Calculated properties

otherwise hydrogen-covered silicon (110) surface, reaction Si2H6(g) → SiH3* + SiH3* (dissociative adsorption) at two top atoms that face each other across a trough (bare Si and bare Si), lateral cell area of 1.25 nm² | HSE06-D3(BJ)//r2SCAN+rVV10 (remark: not checked against measurements) | adsorption energy prior to reaction, negative for binding -0.44 eV | product energy referenced to the separated reactants -2.62 eV